HSE06 gives one added water molecule (whole or as two hydroxyls) in amorphous In-Ga-Zn oxide (In:Ga:Zn = 2:3:1) (at a site beside a void where it rests at charge 0 as a whole molecule, with O bonded to In at 2.26 Å, Fermi level at the conduction band minimum, against water vapour) (remark: a learned potential made the glass; not checked against measurements, and a related check on crystals missed; without dispersion; one site in one model) a formation energy (charge 0) of -0.22 eV.
r²SCAN with semicore states predicts that an O atom (bonded to 1 In, 1 Ga and 2 Zn at 1.83 to 2.30 Å) in amorphous InGaZnO4 of low density (5.53 g/cm³) (defect-free, quenched sample 6) (remark: such values missed their lab check; a learned potential made the glass) has a quadrupole coupling C_Q of ¹⁷O of -3.70 MHz.
optB88-vdW//r²SCAN+rVV10 gives the reaction C6H4N3* + H2O → benzotriazole + OH* at a full inhibitor layer of benzotriazole (bound by benzotriazole → C6H4N3* + ½ H2; 4.7 per nm²) on bare Cu(111) slab (1.48 nm² periodic slab model) (remark: r2SCAN+rVV10 missed its lab check on layers' densities and losses) a transition-state energy (relative to the separated reactants) of -0.29 eV and a reaction energy (from the separated reactants to the adsorbed products) of -0.36 eV.
ωB97X-D3(BJ) gives gaseous Al(iPr)2 (name: diisopropylaluminium) a zero-point energy of 5.069 eV.